| Crystal | Symmetry | Theory | E_f [eV atom⁻¹] | observed |
|---|---|---|---|---|
| wurtzite LaN | P63mc | r2SCAN+rVV10 | -1.54 | LaN (rock-salt, Fm-3m): formation enthalpy = -303.34 kJ/mol (298 K) |
| Heusler Co₂VSi | - | r²SCAN | -0.47 | - |
| NbNi₄As₂ | P4₂/mnm | r²SCAN | -0.34 | - |
| rock-salt LaSb | Fm-3m | GGA-PBEsol | -1.25 | formation enthalpy = -70.8 kcal/mol (NaCl type) |
| Ta₃SiC | Pnma | r²SCAN | -0.62 | - |
| LaCu₃Ni₄O₁₂ | Im-3 | r²SCAN | -1.29 | - |
| Ti3Co5 | Im-3m | r²SCAN | -0.24 | - |
| CaSO₄·2H₂O | C2/c | r2SCAN+rVV10 | -1.75 | formation enthalpy = -483.42 kcal/mol for CaSO4(H2O)2 (selenite, 298 K) |
| Ba₂SiTe₄ | P2₁/m | r²SCAN | -1.29 | - |
| Mn₃Pt | P6₃/mmc | r²SCAN | -0.46 | - |
| Mg₃MnTe₄ | P-4m2 | r²SCAN | -0.94 | - |
| FeB-type TiB | - | r²SCAN | -0.89 | formation enthalpy = -160.25 kJ/mol, or -0.83044 eV/atom (298 K) |